Q: What does r²SCAN give for Pt substituting for Ag (PtAg) in Ag3Pd (space group P63/mmc, No. 194) (substituted fraction x = 1/18)?
A: The ΔE_sub is 0.2 eV.

Task: estimate the PET-MAD-S 1.6 (machine-learned potential) result for Zr substituting for Ti (ZrTi) in gamma-CuTi-type AgTi (substituted fraction x = 1/16).
Answer: ΔE_sub 0.2 eV

Q: What does r²SCAN give for Li substituting for Zn (LiZn) (site 3 of 3) in Zn5CdTe6 (space group P-4m2, No. 115) (substituted fraction x = 1/10)?
A: The ΔE_sub is 0.1 eV.

Q: What does r²SCAN give for Cl substituting for O (ClO) in K2SO3 (potassium sulphite) (space group P-3m1, No. 164) (substituted fraction x = 1/18) (remark: doubtful: it includes the strain energy of another functional's geometry)?
A: The ΔE_sub is 1.9 eV.

Q: What does r2SCAN+rVV10 give for I substituting for S (IS) (site 1 of 4) in 8H-zinc(II) sulfide (substituted fraction x = 1/32)?
A: The ΔE_sub is 2.8 eV.

Q: What does SG4 give for Ge substituting for C (GeC) (next to 1 Si and 3 Ti) in Ti2SiMoC4 (space group P3m1, No. 156) (substituted fraction x = 1/16)?
A: The ΔE_sub is 2.3 eV.

Q: What does r²SCAN give for Cd substituting for Ga (CdGa) (site 4 of 4) in Ga8P7As (space group Fmm2, No. 42) (substituted fraction x = 1/24) (remark: doubtful)?
A: The ΔE_sub is 1.5 eV.

Task: estimate the MACE-MPA-0 (machine-learned potential) result for W substituting for Ta (WTa) in TaTiMg (space group P4/nmm, No. 129) (substituted fraction x = 1/8).
Answer: ΔE_sub -0.2 eV